Calculated properties

Task: estimate the r²SCAN result for KNb₃S₆ [P6̄m2, No. 187] (remark: the magnetic order is undecided).
Answer: magnetic moment per atom 0.09 μB per atom